Computed values

Calculations on the neutral Au_Bi defect in CaAuBi [R-3m, No. 166] (24-site supercell, all Δμ = 0 relative to the elemental phases) with r2SCAN yield a defect formation enthalpy ΔHf of 0.62 eV.